Calculated properties

At the HISS level, O interstitial near the interface of SiO₂ on the (0001) and (000-1) faces of 4H-SiC, model 3 (0.7 Å into the amorphous SiO2 from interface 1, the Si face, (0001), of 4H-SiC against SiO2, bonded to 1 C + 1 Si at charge +2, bonded to 2 Si at charge -2) (remark: one site in one model; shallow levels aren't counted) shows a thermodynamically stable charge state with E_F at the 4H-SiC valence band maximum of 2 e and a lowest-formation-energy charge state at the 4H-SiC conduction band minimum of 0.00 e.